Task: estimate the LAK on r²SCAN geometries result for an O atom (bonded to 1 In and 2 Ga; 3.27 Å from the defect) at an O vacancy holding one H (charge +1; as H on metal; the missing O was bonded to 3 In and 1 Zn; nearest metals Zn at 1.9 Å, In at 2.0 Å, In at 2.4 Å, In at 2.4 Å and Ga at 3.5 Å) in amorphous InGaZnO4 (remark: such values missed their lab check; a learned potential made the glass).
Answer: ¹⁷O NMR quadrupolar coupling parameter C_Q 4.00 MHz